| crystal | space group | system | functional | remark | result |
|---|---|---|---|---|---|
| Al2Fe | Fd-3m | - | r²SCAN | - | a-axis lattice constant 10.83 Å |
| Zn3Au2Sc2(100) slab | C2/m | thickness t = 13.2 Å | GGA-PBEsol | - | electronic density of states near the Fermi level (within about 0.2 eV) 0.640 states/eV per atom |
| ordered Mg0.5Cd0.5S0.5Se0.5(11-20) slab | P3m1 | thickness t = 10.4 Å | r²SCAN | - | surface energy σ 0.47 J m-2 |
| Au4Cu3 | I4/mmm | (100) surface, 5.8 Å film | r²SCAN | - | average nearest-neighbor distance 2.528 Å; height difference between the highest and lowest nuclei in the film 4.471 Å; min. internuclear distance 2.416 Å |
| Pb2MgS3(11-20) slab | P-3m1 | thickness t = 12.0 Å | DFT-LDA | doubtful: the cells may differ in a second way, such as a distortion that only some of them made, so their differences needn't come from the stated change | ionization energy 5.20 eV |
| linzhiite (FeSi2) | - | vanadium dopant on a Si site, 1 in every 16 substituted | rev-vdW-DF2 | - | electronic density of states near the Fermi level (within about 0.4 eV) 0.534 states/eV per atom |
| L12 FeNi3 | Pm-3m | - | PBEsol+DMFT | - | largest local d moment surviving at long times in the paramagnet 2.562 μ_B; instantaneous d-shell moment (maximum over sites) 2.773 μ_B |
| W6Ta | R-3 | - | EAM (force field) | - | lowest zone-center optical phonon frequency (negative if imaginary) 100.1 cm^-1 |
| Nb4Ta2Si5 | C2/c | Hf dopant on a Ta site (Hf_{Ta}), 1 in every 8 substituted | HSE | - | electronic density of states near the Fermi level (within about 0.4 eV) 0.387 states/eV per atom |
| ordered YSb2O4Br0.5Cl0.5 | I4/mmm | - | DD-RSH-CAM | - | calculated Eg 1.85 eV |
| VY6O12 | R-3 | neutral O vacancy (Vac_{O}) (next to 1 V), 38 atoms/cell | r²SCAN | - | total magnetization of the cell 0.000 μ_B; largest on-site spin moment 0.000 μ_B |
| Al2BPAs2(11-20) slab | P3m1 | thickness t = 7.5 Å | GGA-PBEsol | - | ionization energy 5.21 eV |